First-principles data

tetragonal AgZnVO4 (#91) | PBE+U | magnetic moment: 0.00 μB per atom